trigonal SSeW (P-3m1), 2D sheet, 1 monolayer by PBE+D3(BJ) => hole effective mass mh* harmonically averaged over directions 0.469 m0
monoclinic aluminum chloride (C2/m), 2D sheet, 1 monolayer by PET-OMat-S+D3(BJ) (machine-learned potential) => formation energy -1.78 eV/atom